First-principles data

1. HfTiSi4 (#22), (110) facet, 4.3 Å thick film: r2SCAN meta-GGA density of states within about 0.2 eV of the Fermi level 0.386 states/eV per atom
2. IrO2, (100) film, ~11 Å thick, outermost O replaced by S: r2SCAN+SOC density of states within about 0.2 eV of the Fermi level 0.574 states/eV per atom